rev-vdW-DF2 gives the band of the O-H stretch of hydrogen-bonded OH bonded to two Hf (one mode per cell) at the reacting site before the step O-H* + AlMe3 → O-AlMe2* + CH4 on hydroxylated monoclinic HfO2(-111), with 2.3 terminal OH and 2.3 bridging OH per nm² (1.3 nm² cell) (remark: not checked against measurements) an IIR per cell (E ⊥ surface) of 38 km/mol.
DFT (r2SCAN) gives Na at an interstitial site neighboring O-site S in α-quartz silica (space group P3₂21, #154) (most stable geometry for each charge state) (remark: depends on the cell's size; not checked against measurements) a relaxation volume in charge state -1 with the Fermi level at the valence band maximum of 43.0 Å³, a relaxation volume of the defect with charge -1, electron chemical potential at the CBM of 28.1 Å³, a dE_f/dε_∥ ((001) biaxial strain, tension positive, charge state -1, EF = E_VBM) of -157 meV/%, a rate of change of the formation energy with uniaxial-stress tensile strain along [100], q = -1, Fermi energy at the valence band edge, lowest value over orientations of -102 meV/% and a max. dE_f/dε over orientations (uniaxial stress ∥ [100], tensile ε > 0, q = -1, EF = E_VBM) of -34 meV/%.